According to r²SCAN+rVV10, GaLa2SrN in #123 has a calculated E_gap of 0.0 eV.
At the r²SCAN level, AlPt2Pa in #194 shows a calculated E_gap of 0.0 eV.
According to HSE06, VAg3Se4 in #215 has a calculated E_gap of 1.6 eV.
At the HSE06 level, Sr3CoNbO7 in Cm shows a calculated E_gap of 1.4 eV.